DFT results

rutile TiO2 with 1 In for Ti and 1 Sb for Ti in 8 formula units, lowest arrangement found, stress-free, space group Cm
functional: r2SCAN+rVV10
remark: not checked against measurements
effective number of neighbours coordinating antimony: 6
maximum Sb displacement from the ideal position: 0.05 angstrom
avg. bond distance for In: 2.116 angstrom
min. In bond length: 2.080 angstrom
effective number of neighbours coordinating indium: 6
maximum In displacement from the ideal position: 0.03 angstrom

Sb-doped, O-deficient tetragonal Hf0.5Zr0.5O2 (P42/nmc) with Sb on 18.8% of cation sites and compensating vacancies on 4.69% of O sites, fully relaxed, single Hf13Zr13Sb6O61 SQS
functional: r2SCAN+rVV10
remark: the tetragonal cell is distorted, and is tetragonal only on average
effective number of nearest neighbors of Sb: 4.3
mean bond length of antimony atoms: 2.122 angstrom
effective number of nearest neighbors of Hf: 6.5
mean bond length of hafnium atoms: 2.128 angstrom
effective number of nearest neighbors of Zr: 6.4
mean bond length of zirconium atoms: 2.144 angstrom

non-polar orthorhombic (Pbcn) Hf0.5Zr0.5O2 with Sb on 6.25% of the cation sites and compensating vacancies on 1.56% of the O sites, stress-free, one quasi-random Hf15Zr15Sb2O63 cell
functional: r2SCAN+rVV10
effective number of nearest neighbors of Sb: 5.3
mean bond length of antimony atoms: 2.181 angstrom
effective number of nearest neighbors of Hf: 5.8
mean bond length of hafnium atoms: 2.079 angstrom
effective number of nearest neighbors of Zr: 5.7
mean bond length of zirconium atoms: 2.093 angstrom

antipolar orthorhombic Pbca HfO2 with an antimony cation fraction of 18.8% and a compensating oxygen-vacancy concentration of 4.69% of O sites, fully relaxed, single Hf26Sb6O61 SQS
functional: r2SCAN+rVV10
remark: a more distorted form of the stress-free antipolar phase is lower
effective number of nearest neighbors of Sb: 4.6
mean bond length of antimony atoms: 2.148 angstrom
effective number of nearest neighbors of Hf: 6.6
mean bond length of hafnium atoms: 2.131 angstrom
effective number of nearest neighbors of O: 3.3
mean bond length of oxygen atoms: 2.131 angstrom

rutile TiO2 with 4 Ti replaced by Ga and 4 by Sb in a supercell of 8 formula units, lowest-energy configuration in the search, zero-stress geometry, symmetry P-421m
functional: r2SCAN+rVV10
remark: not checked against measurements
effective number of neighbours coordinating antimony: 6
maximum Sb displacement from the ideal position: 0.05 angstrom
maximum O displacement from the ideal position: 0.02 angstrom